{"formula": "In4Ga2Sb3As3", "sg": "P-4m2", "case": "1/1 SL", "xc": "PET-OMat-S (machine-learned potential)", "energy of formation [eV/atom]": -0.16}
{"formula": "TiTaSiGe", "sg": "Pmm2", "xc": "AM05", "volume [Å³/atom]": 15.6}